Simulation summary

formula & space group & case & method & remark & result & observed \\
\hline
Ga₂ZnPdLa & F222, #22 & - & r2SCAN+SOC & - & DOS within ~0.4 eV of EF 0.583 states/eV per atom & - \\
wurtzite beryllium sulfide & - & - & r2SCAN+D3(BJ) & - & formation enthalpy -1.26 eV/atom & BeS (F-43m): formation enthalpy -233.9 kJ/mol (298 K) \\
ZnSiO₃ (zinc metasilicate) & P-1, #2 & - & HSE & - & bulk modulus K 79 GPa & ZnSiO3 (ilmenite): bulk modulus 216 GPa (K' assumed 4, static compression XRD) \\
Sn₂AuSb & R-3m, #166 & - & GGA-PBEsol & - & lowest zone-centre optic mode frequency (negative when imaginary) 72.48 cm^-1; basal-plane ρe-ph at room temperature 14.27 uOhm cm; phonon contribution to the c-axis resistivity at room temperature 12.93 uOhm cm; e-ph coupling constant 0.714; electronic mean free path ℓ at room temperature 7.940 nm & - \\
Sn₅GeSi₃C₃ & Cm, #8 & +2% biaxial strain in the (010) plane & GGA-PBEsol & without LO-TO splitting & highest optical phonon frequency at Γ 547 cm^-1 & - \\
AlTiO₃ & R-3, #148 & -0.5% biaxial strain in the (0001) plane & r²SCAN & - & strain perpendicular to the (0001) plane 0.366 % & - \\
Ta₂Si (ditantalum silicide) & I4/mcm, #140 & - & vdW-DF-C09 & - & DOS within ~0.2 eV of EF 0.580 states/eV per atom & - \\
Cd₂BeS₂Se & Imm2, #44 & - & GGA-PBEsol & - & electron effective mass 0.16 m₀ & - \\
ordered Mg₀.₂₅Hg₀.₇₅O & P-4m2, #115 & - & WC & - & theoretical energy band gap 0.00 eV & - \\
Ag2GaBS4 & I-4 & - & GGA-PBEsol & - & lowest zone-centre optic mode frequency (negative when imaginary) 33.05 cm^-1; average high-frequency dielectric constant 7.854; directionally averaged lattice thermal conductivity κL at room temperature 1.206 W/mK; κ_lat ⊥ c at room temperature 1.278 W/mK; average lattice thermal conductivity of the isotopically pure crystal at room temperature 1.216 W/mK; zero-frequency electronic refractive index (directional average) 2.803 & - \\
Ba2GaAl & R3m & +4.5% biaxial strain in the (0001) plane, other dimensions held & HSE & - & lowest zone-centre optic mode frequency (negative when imaginary) 44.13 cm^-1 & - \\
Ag₂PdY₃ & P4/mmm, #123 & - & HSE & - & DOS within ~0.2 eV of EF 0.645 states/eV per atom & - \\